EAM (force field) run on Mo4WTa (Cmmm), -1% isotropic strain within the (010) plane (remark: without LO-TO splitting) finished: maximum zone-center phonon frequency (no LO-TO splitting) = 275 1/cm
MS-PBEl run on orthorhombic-I HfO2 (Pbca) finished: theoretical electronic band gap = 4.56 eV; vs lab value: HfO2 (amorphous): band gap 5.7 eV (electron energy loss spectroscopy)